First-principles data

compound  symmetry  case  method  remark  result
cubic AgTi3  Pm-3m, cubic  -  WC  -  electronic DOS in a window of about ±0.2 eV centered on the Fermi energy 1.884 states/eV per atom; ⟨vF⟩ 1.605 10⁵ m/s
MnP-type PdSi  Pnma, orthorhombic  3 GPa  DFT-r2SCAN  -  bulk modulus B0 180 GPa
tetragonal BFe2  I4/mcm, tetragonal  -1.2% (001) biaxial strain  DFT-PBEsol  -  out-of-plane strain normal to (001) 0.794 %
rhombohedral Cl6CoRh  R-3, rhombohedral  12 GPa  DFT-r2SCAN  -  volume change -18.70 %
tetragonal ordered Hf0.5Ti0.5Ir2Zn  I-4m2, tetragonal  +1.6% (001) biaxial strain, out-of-plane dimension fixed  DFT-r2SCAN  -  mean nearest-neighbor separation 2.686 angstrom; d_min(Zn–first shell) 2.675 angstrom; maximum distance from Zn to its first-shell neighbors 3.172 angstrom
tetragonal GeSeTi  P4/nmm, tetragonal  +1% strain applied along the [100] axis  CHGNet 0.3.0 (machine-learned potential)  -  E_strain 0.436 meV per atom; longitudinal stress in uniaxial tension (+) or compression (−) 0.862 GPa
orthorhombic BeSe2  Pnnm, orthorhombic  -  CAM-B3LYP  -  calculated minimum vertical band gap 4.211 eV
orthorhombic AsP5S2Sc8  Immm, orthorhombic  -  MS1  -  electronic DOS in a window of about ±0.4 eV centered on the Fermi energy 0.230 states/eV per atom
monoclinic ordered BBr1.5I1.5  Pm, monoclinic  -  PBEsol+D3  -  calculated minimum vertical band gap 3.137 eV
cubic O4Pt3  Pm-3n, cubic  -  DFT-PBEsol  -  mean atomic volume 12 A^3/atom
orthorhombic Cl3FMgTl2  Immm, orthorhombic  -  HISS  -  calculated minimum vertical band gap 3.857 eV
trigonal HfS2Se4Zr2  P3m1, trigonal  -  vdW-DF2  -  mean atomic volume 27 A^3/atom
triclinic C2H6N10S2  P-1, triclinic  -  rVV10  -  lattice parameter a 5.477 angstrom; lattice parameter b 5.824 angstrom; lattice parameter c 7.076 angstrom; mass density 1.831 g/cm^3; mean nearest-neighbor separation 1.267 angstrom
tetragonal C2CsCu  P4/mmm, tetragonal  -  DFT (LDA)  doubtful  hole eff. mass (directional harmonic avg.) 1.034 m0
Ga4NAs2Sb  R3m  -  PET-OMat-S (machine-learned potential)  -  wavenumber of the lowest-lying optical phonon at the Brillouin zone centre (negative if imaginary) 39.34 1/cm
monoclinic ordered PtGeTe0.5Se0.5  P2_1, monoclinic  +1% strain applied along the [010] axis  DFT-HSE06  -  mean atomic volume 20 A^3/atom